Simulation summary

reaction Ru(PhEt)* → Ru(cyclo[C(CH2CH2)CHCHCHCHCH])* + H* on Ru(10-15), PhEt: ethylbenzene / optB88-vdW//rev-vdW-DF2 (remark: this method puts whole depositions too far uphill) / reaction energy (each species adsorbed separately): -0.35 eV
bare (110) face of tungsten, reaction Mo(CO)6 → Mo(CO)6* (between the inhibitors) at a full inhibitor layer of isopropanol (bound by iPrOH → C3H7O* + ½ H2; 4.0 per nm²), simulation cell cross-section 1.48 nm² / optB88-vdW//r2SCAN+rVV10 (remark: not checked against measurements; the inhibitors move aside, over an unknown barrier) / reaction energy (from the separated reactants to the adsorbed products): -2.14 eV
*SiI$_{2}$N(CH$_{3}$)$_{2}$ → *N(CH$_{3}$)$_{2}$ + *SiI$_{2}$ on the Si-terminated (10$\bar{1}$2) facet of NbSi$_{2}$ / rev-vdW-DF2 (remark: not checked against measurements; the surface itself rearranges) / reaction energy (each species adsorbed separately): -0.19 eV
amorphous SiO2 with 4.1 OH per nm², reaction WF6 → WF5* + F* at a full inhibitor layer of (dimethylamino)trimethylsilane (bound by SiMe3(NMe2) + H* → SiC3H9* + C2H7N; 2.8 per nm²), less one molecule per cell,, 1.45 nm² cell / HSE06-D3(BJ)//r2SCAN+rVV10 (remark: not checked against measurements; one patch of a glass that a learned potential made; the slab has a lower form) / reaction energy (from the separated reactants to the adsorbed products): -0.61 eV
the reaction CF* → C* + F* on Mo(110) / RPBE//rev-vdW-DF2 (remark: not checked against measurements) / reaction energy (each species adsorbed separately): -1.19 eV
Si(110) with a single fluorine atom chemisorbed on each first-layer silicon atom, etch step (*Si)SiF3 → *SiF + SiF2(g) (SiF2 leaving; once the site has reacted with 2 F2), supercell cross-section 1.25 nm² / HSE06-D3(BJ)//r2SCAN+rVV10 with a ωB97M-V cluster correction (remark: not checked against measurements; may include the relief of strain in an etched pit) / reaction energy (to the adsorbed products, before desorption): 0.69 eV
the reaction H2* → 2 H* on Rh(111) precovered with 2.5 acac per nm², 1.57 nm² cell, acac: acetylacetonate / optB88-vdW//rev-vdW-DF2 (remark: not checked against measurements) / reaction energy (each species adsorbed separately): -0.11 eV